DFT results

* InP, substitutional germanium on the phosphorus site: the study of a defect (r2SCAN+rVV10, against HSE06's band edges) formation energy of the defect with the Fermi level at mid-gap, under growth conditions that favour it 0.83 eV